[SevenNet-l3i5 (machine-learned potential)] Ru2NiPdSi2 (P4/mmm): bulk modulus B = 188 GPa
[PET-OMat-S (machine-learned potential)] NbAs2 (C2/m), started as C2: bulk modulus B = 110 GPa
[PET-OMat-S (machine-learned potential)] tetragonal Ti2MnFeIr2Al2 (P-4m2, No. 115): bulk modulus B = 204 GPa
[MACE-MPA-0 (machine-learned potential)] orthorhombic Ag2ZrSe3 (Cmc2_1, No. 36): bulk modulus B = 19 GPa
[GGA-PBEsol] rhombohedral BiGa2FeO6 (R3, No. 146) (remark: not the ground state): bulk modulus B = 164 GPa
[GGA-PBEsol] orthorhombic Pt3FeNi4 (Pmm2, No. 25): bulk modulus B = 239 GPa
[EAM (force field)] orthorhombic CoNi4Cu3 (Cmm2, No. 35): bulk modulus B = 157 GPa
[PET-OMat-S (machine-learned potential)] trigonal Sc2MnIr3 (P-3m1, No. 164): bulk modulus B = 167 GPa
[r2SCAN+D3(BJ)] monoclinic Se2S (C2, No. 5): bulk modulus B = 18 GPa
[r²SCAN] trigonal Rh5Co (P-3m1, No. 164) (remark: doubtful): bulk modulus B = 261 GPa
[GGA-PBEsol] rhombohedral Ag4Sn (R-3m, No. 166): bulk modulus B = 95 GPa
[PET-OMat-S (machine-learned potential)] RhCo7 (P-6m2): bulk modulus B = 151 GPa